bare Ir(111), band of the umbrella of CH3 bonded to Ir (one mode per cell) at the reacting site before the step Me* + H* → CH4 (earlier: CH4 dissociates at a bond to H), 1.0 nm² cell / DFT-PBEsol (remark: not checked against measurements) / infrared intensity (per cell, field normal to the surface) 0.9 km/mol
hydroxylated m-HfO2(-111) (2.3 terminal OH and 2.3 μ-OH per nm²), band of the bend of OH bonded to Hf (one mode per cell) at the reacting site before the step O-H* + Ru(EtCp)(dmpd) → O-Ru(EtCp)* + Hdmpd (dmpd = 2,4-dimethylpentadienyl), 1.3 nm² cell / DFT-PBEsol (remark: not checked against measurements) / infrared intensity (per cell, field normal to the surface) 19 km/mol
hydroxylated α-cristobalite SiO2(101) (single silanols, 4.9 OH/nm²), band of the Si-O stretch of OH bonded to Si (mixed with the bend of OH bonded to Si; motion of the slab's own bonds; the lower in wavenumber of 2 such; one mode per cell) at the reacting site after the step O-H* + Hf(MeCp)2Me(OMe) → O-Hf(MeCp)2Me* + MeOH, 1.6 nm² cell / rev-vdW-DF2 (remark: not checked against measurements; the product may have lower forms) / infrared intensity (per cell, field normal to the surface) 72 km/mol
amorphous InGaZnO4 slab bearing 6.9 OH per square nanometer of surface, band of the bend of OH bonded to Ga (the lower in wavenumber of 2 such; one mode per cell) at the reacting site before the step O-H* + HfCl4 → O-HfCl3* + HCl, 1.2 nm² cell / rev-vdW-DF2 (remark: not checked against measurements; one small patch, and a learned potential made the glass) / infrared intensity (per cell, field normal to the surface) 6.5 km/mol
bare Ru(0001) surface, band of the symmetric Ru-C stretch of CH3 bonded to three Ru (one mode per cell) at the reacting site after the step AlMe2(OiPr) → AlMe(OiPr)* + Me*, 1.0 nm² cell / r2SCAN+rVV10 (remark: not checked against measurements; the product may have lower forms) / infrared intensity (per cell, field normal to the surface) 0.1 km/mol
p(2×2) asymmetric-dimer phase of bare Si(100), band of the Si-Cl stretch of Cl bonded to Si (one mode per cell) at the reacting site before the step HfCl3* → HfCl2* + Cl* (earlier: HfCl4 dissociates at its bond to Cl), 1.2 nm² cell / DFT-PBEsol (remark: not checked against measurements) / infrared intensity (per cell, field normal to the surface) 16 km/mol
hydroxylated α-Al2O3(0001) (15.3 bridging OH/nm²), band of the bend of OH bonded to two Al (the highest in wavenumber of 3 such; 2 modes per cell) at the reacting site after the step Ru(dmbd)(CO)3 → Ru(dmbd)(CO)2* + CO (dmbd = 2,3-dimethylbutadiene), 1.4 nm² cell / rev-vdW-DF2 (remark: not checked against measurements; the product may have lower forms) / infrared intensity (per cell, field normal to the surface) 5.0 km/mol
bare Mo(110) surface, band of the antisymmetric Mo-C stretch of C bonded to three Mo and O (mixed with the skeletal bend at C bonded to three Mo and O; one mode per cell) at the reacting site after the step Ru(dmbd)(CO)3 → Ru(dmbd)(CO)2* + CO* (dmbd = 2,3-dimethylbutadiene), 1.1 nm² cell / r2SCAN+rVV10 (remark: not checked against measurements; the product may have lower forms) / infrared intensity (per cell, field normal to the surface) 0.2 km/mol